Within DFT (LDA), Sc2PS (P4/mmm, #123) (remark: doubtful) is found to have an E_mix (ref. ScS and ScP, both Fm-3m) of -47.42 meV/atom.